Simulation summary

## bixbyite In2O3, nearest-neighbor W_In–V_In pair, charge +1, spin 1/2, on the In site with 6 O at a mean 2.18 Å and the In site with 6 O at a mean 2.19 Å, about C1 symmetry, nucleus: In with 6 O at 2.07 to 2.30 Å, 2.3 Å from the atom with the most spin
PBEsol on HSE06 geometries results
remark: this charge is never the stable one
CQ(¹¹⁵In): 89.3 MHz
spin density integrated over the atom's Voronoi cell: -0.005 electrons